Simulation summary

Q: What does PBEsol + Kubo-Greenwood give for antisite disorder in Al3V (space group I4/mmm) (D022 structure, long-range order parameter 0.00, where 1 is ordered and 0 random, begun with parallel moments, atoms at rest, averaged over directions) (remark: not checked against measurements; a cell changed shape, which a film might not allow)?
A: The single-spin-channel residual resistivity ρ$_{0}$ (spin parallel to the initial magnetisation) is 270 μΩ cm and the residual resistivity ρ_↓ of the spin channel antiparallel to the initial magnetic moments is 270 μΩ cm.

Q: What does PBEsol + Kubo-Greenwood give for a random distribution of Si on the Co sublattice of orthorhombic Co$_{2}$Si (space group Pnma, No. 62) (3.1 per 100 lattice sites, or 5% of the Co sites, begun with parallel moments, atoms at rest, averaged over directions) (remark: may be somewhat high, as the method gives the perfect crystal a resistivity too; unreliable and perhaps mostly an artifact, as the method gives even the perfect crystal a sizable resistivity; the host has few or slow carriers, so it may be off severalfold; any ferromagnetism of this host is weak, and may not be real)?
A: The single-spin-channel residual resistivity ρ$_{0}$ (spin parallel to the initial magnetisation) is 200 μΩ cm and the residual resistivity ρ_↓ of the spin channel antiparallel to the initial magnetic moments is 370 μΩ cm.